DFT results

| compound | symmetry | system | theory | static permittivity entered in the AMSET transport calculation | effective polar phonon energy [meV] |
|---|---|---|---|---|---|
| Se₈S | C2 | - | phonons at Γ and the response to a field (r²SCAN) | 8.1 | 15 |
| ordered CdSb₀.₅As₀.₅ | Pca2₁ | temperature: 600, bands: hse06, carriers: electrons, doping: 19 | phonons at Γ and the response to a field (r²SCAN+rVV10) | 29.1 | 11 |
| BaTa₂Se₄ (barium tantalum selenide) | Pbcm | temperature: 600, bands: hse06, carriers: holes, doping: 19 | phonons at Γ and the response to a field (r²SCAN) | 15.0 | 14 |
| ordered GeSe₀.₅S₀.₅ | Pmc2₁ | temperature: 600, bands: hse06, carriers: holes, doping: 19 | phonons at Γ and the response to a field (r²SCAN+rVV10) | 19.4 | 28 |
| stannite Ag2ZnSiSe4 | I-42m | temperature: 600, bands: hse06, carriers: holes, doping: 19 | phonons at Γ and the response to a field (r²SCAN) | 10.0 | 25 |
| boric oxide | Pbca | temperature: 300, bands: hse06, carriers: electrons, doping: 19 | phonons at Γ and the response to a field (r²SCAN) | 7.4 | 96 |
| CuZnAuSiTe₄ | I4̄ | temperature: 600, bands: hse06, carriers: electrons, doping: 19 | phonons at Γ and the response to a field (r²SCAN+rVV10) | 14.8 | 15 |
| Se₂S | C2 | temperature: 600, bands: hse06, carriers: holes, doping: 19 | phonons at Γ and the response to a field (r²SCAN) | 6.9 | 19 |
| Ag3Au3Sn10P12 | R3m | temperature: 600, bands: hse06, carriers: holes, doping: 19 | phonons at Γ and the response to a field (r²SCAN+rVV10) | 22.4 | 14 |
| BaGe2As2 | P42mc | temperature: 300, bands: hse06, carriers: holes, doping: 19 | phonons at Γ and the response to a field (r²SCAN) | 19.8 | 16 |
| Zn₂AuGaTe₄ (zinc gold gallium telluride) | I4̄2m | temperature: 600, bands: hse06, carriers: holes, doping: 19 | phonons at Γ and the response to a field (r²SCAN) | 13.3 | 21 |
| silicon dicarbide | R3̄m | temperature: 900, bands: hse06, carriers: holes, doping: 19 | phonons at Γ and the response to a field (r²SCAN) | 8.1 | 22 |